Within r2SCAN, V3C [Cmcm] is found to have a volume of 10.7 Å³ per atom.
Within r2SCAN, CaMg5Sb4 [P-3m1] is found to have a volume of 27.3 Å³ per atom.
Within r2SCAN, Ba₂CuO₃ [Immm, No. 71] is found to have a volume of 17.0 Å³ per atom.
sodium trihydrogen selenite [P2₁/c, No. 14] was studied in r2SCAN+rVV10, where its volume equals 11.4 Å³ per atom.